Q: What does r2SCAN+D3(BJ) give for V substituting for Sn in 1T-SnSe2 in P-3m1 (11.1% V)?
A: The lattice constant a is 3.814 Å, the lattice constant c is 6.080 Å, the mean distance from the doped site to its 6 nearest neighbours is 2.568 Å and the change in volume per atom is -2.836 %.

Q: What does GGA-PBEsol give for Ni substituting for Fe (Ni(Fe)) in Mn6FeCo in P4/mmm (1 in 4) (remark: doubtful)?
A: The lattice constant a is 4.926 Å, the lattice constant c is 3.452 Å, the mean distance from the doped site to its 12 nearest neighbours is 2.465 Å and the change in volume per atom is 0.104 %.